Calculated properties

| Compound | Space group | Functional | Bulk elastic modulus [GPa] |
|---|---|---|---|
| Li2Ti3Sb2Te2 | P-3m1, No. 164 | r2SCAN meta-GGA | 55 |
| Sc27WIn6Al20 | Pm-3m, No. 221 | DFT (PBEsol) | 83 |
| V2SiO4 | Pnma | r2SCAN meta-GGA | 144 |
| Pd3AgAuZn4Al | P4mm, No. 99 | r²SCAN+rVV10 | 149 |